Simulation summary

InBNSb in #156 / r2SCAN meta-GGA / cell volume per atom: 17.4 Å³ per atom
In8P3As5 in R3m / GGA-PBEsol / ΔEf: -0.19 eV/atom
Ge4SSe3 in #6, -0.8% isotropic strain within the (001) plane / HSE06@PBE / theoretical minimum direct band gap: 1.437 eV
Ga4SeS3 in P3m1, -0.8% biaxial strain in the (0001) plane / PBE+D3(BJ) / strain perpendicular to the (0001) plane: 0.407 %